First-principles data

La4N2SSe2 (010) surface [#12], 8.0 Å thick | HSE06 | E_vac − E_CBM: 2.3 eV
Cu2GePdSe4 [#121], As replacing Se (As_Se), 1 of 16 replaced | BEEF-vdW | D(E) averaged from about 0.4 eV below to about 0.4 eV above E_F: 0.545 states/eV per atom